PBEsol gives a (10-10) film of CaHgSn (about 8 Å thick, with Cd for the outermost Hg) a nearest-neighbor distance averaged over all atoms of 2.986 angstrom, a distance between the outermost atomic planes of 7.180 angstrom and a nearest-neighbour distance from a substitution site to the rest of the slab of 2.856 angstrom.
PBEsol gives a (001)-oriented slab of ScTiIr (about 8 Å thick (on the ordered crystal's own axes), with La for the outermost Sc) a nearest-neighbor distance averaged over all atoms of 2.550 angstrom, a distance between the outermost atomic planes of 7.323 angstrom and a nearest-neighbour distance from a substitution site to the rest of the slab of 2.917 angstrom.
r2SCAN predicts that the (001) surface of LiLaGe2 (Pnma) (21.5 Å film) has a nearest-neighbor distance averaged over all atoms of 2.703 angstrom, a slab thickness between the outermost nuclei of 20.50 angstrom and a minimum interatomic distance of 2.529 angstrom.
r2SCAN predicts that the (10-10) surface of SrMgAu2Ga2 (P-3m1) (3.9 Å film) has a nearest-neighbor distance averaged over all atoms of 2.675 angstrom, a slab thickness between the outermost nuclei of 3.007 angstrom and a minimum interatomic distance of 2.470 angstrom.
r2SCAN predicts that the (11-20) surface of Ga3N2P (P3m1) (8.5 Å film) has a nearest-neighbor distance averaged over all atoms of 1.980 angstrom, a slab thickness between the outermost nuclei of 8.099 angstrom and a minimum interatomic distance of 1.844 angstrom.
r2SCAN gives the (110) surface of Y2NiZn (Fm-3m) (9.7 Å film) a nearest-neighbor distance averaged over all atoms of 2.740 angstrom, a slab thickness between the outermost nuclei of 7.590 angstrom and a minimum interatomic distance of 2.645 angstrom.
r²SCAN+D3(BJ) predicts that a nanosheet of Hf<sub>2</sub>VSe<sub>3</sub>Te<sub>3</sub> (Cm, #8) (2 layers) has a nearest-neighbor distance averaged over all atoms of 2.671 angstrom, a distance between the outermost atomic planes of 10.27 angstrom and a mean spacing of neighbouring layers of 6.654 angstrom.
r²SCAN+D3(BJ) gives a 2D sheet of S1 Se1 Te2 Zr2 (Pm) (2 layers) a nearest-neighbor distance averaged over all atoms of 2.696 angstrom, a distance between the outermost atomic planes of 9.815 angstrom and a mean spacing of neighbouring layers of 6.454 angstrom.
r2SCAN predicts that the (11-20) surface of YScO2 (R-3m) (10.6 Å film) has a nearest-neighbor distance averaged over all atoms of 2.063 angstrom, a slab thickness between the outermost nuclei of 8.827 angstrom and a minimum interatomic distance of 1.972 angstrom.
r2SCAN predicts that the (010) surface of PdGa3Sn (P21/m) (7.8 Å film) has a nearest-neighbor distance averaged over all atoms of 2.545 angstrom, a slab thickness between the outermost nuclei of 6.198 angstrom and a minimum interatomic distance of 2.402 angstrom.
r2SCAN gives a (001)-oriented surface of NbCoSi (P4/nmm, #129) (18.5 Å film) a nearest-neighbor distance averaged over all atoms of 2.413 angstrom, a slab thickness between the outermost nuclei of 16.19 angstrom and a minimum interatomic distance of 2.286 angstrom.
r2SCAN gives a (0001)-oriented surface of MgPd<sub>4</sub>Sn<sub>2</sub> (R-3m, #166) (14.5 Å film) a nearest-neighbor distance averaged over all atoms of 2.650 angstrom, a slab thickness between the outermost nuclei of 12.28 angstrom and a minimum interatomic distance of 2.549 angstrom.
r2SCAN gives a (010)-oriented surface of InAuZrTe<sub>3</sub> (Cmcm, #63) (7.5 Å film) a nearest-neighbor distance averaged over all atoms of 2.865 angstrom, a slab thickness between the outermost nuclei of 6.553 angstrom and a minimum interatomic distance of 2.723 angstrom.
r2SCAN predicts that the (110) surface of TiRhCuSn (F-43m) (8.8 Å film) has a nearest-neighbor distance averaged over all atoms of 2.583 angstrom, a slab thickness between the outermost nuclei of 7.626 angstrom and a minimum interatomic distance of 2.548 angstrom.
r2SCAN gives the (110) surface of HfZr3Pd2 (P4mm) (4.7 Å film) a nearest-neighbor distance averaged over all atoms of 2.706 angstrom, a slab thickness between the outermost nuclei of 2.644 angstrom and a minimum interatomic distance of 2.650 angstrom.
PBEsol gives a (100)-oriented surface of MgPtIn<sub>4</sub> (I4/mcm, #140) (6.9 Å film) a nearest-neighbor distance averaged over all atoms of 2.768 angstrom, a slab thickness between the outermost nuclei of 5.395 angstrom and a minimum interatomic distance of 2.744 angstrom.